Relaxed structures from a DFT study of the gas-phase abstraction Rh(cod)Cp + Br → Rh(cyclo[CH2CH2CHCHCH2CHCHCH])Cp + HBr; cod: 1,5-cyclooctadiene

They can include metastable forms and fragments. Learned potentials proposed many of the starting structures.

The reactants' complex (1 Br, 13 C, 17 H and 1 Rh atoms, doublet), relaxed in ωB97X-D3(BJ):
32
pbc="F F F"
Rh 0.683 0.381 0.227
C 0.201 -1.416 -0.9
H 1.126 -2.002 -0.942
C 0.121 -0.337 -1.776
H 1.002 -0.137 -2.39
C -1.175 0.292 -2.265
H -1.92 -0.507 -2.406
H -0.985 0.714 -3.262
C -1.732 1.41 -1.361
H -2.837 1.407 -1.385
H -1.4 2.379 -1.749
C -1.274 1.317 0.078
H -1.17 2.273 0.6
C -1.386 0.155 0.843
H -1.372 0.271 1.93
C -2.01 -1.13 0.317
H -2.742 -0.882 -0.466
H -2.583 -1.611 1.125
C -0.958 -2.11 -0.216
H -1.415 -2.846 -0.904
H -0.548 -2.689 0.626
C 2.103 -0.956 1.458
H 2.112 -2.04 1.35
C 2.869 -0.017 0.672
H 3.586 -0.272 -0.108
C 2.641 1.283 1.196
H 3.073 2.206 0.817
C 1.584 1.181 2.137
H 1.143 2.009 2.692
C 1.313 -0.222 2.356
H 0.604 -0.634 3.072
Br 1.347 2.53 -1.365
